At the r2SCAN+rVV10 level, the reaction C2H5* → H* + C2H4(g) (β-hydride elimination; the group's β H atom goes to a surface As atom that is bonded to its site) at a threefold atom at the trench's edge and the dimer atom that it bears (Ga-C2H5 and bare As) on otherwise clean GaAs(001)-β2(2×4) surface (cell cross-section 2.55 nm² parallel to the surface) shows a transition-state interatomic distance of the H–As bond made in the reaction of 1.61 Å, a TS bond length of the C–H bond that is cleaved of 1.79 Å, a TS bond length of the shorter of the two Ga–C bonds that are cleaved of 2.05 Å, a R(Ga-C) in the transition-state geometry, longer of the two bonds broken of 2.91 Å and a lower bound on ν_imag at the transition state of 698 cm⁻¹.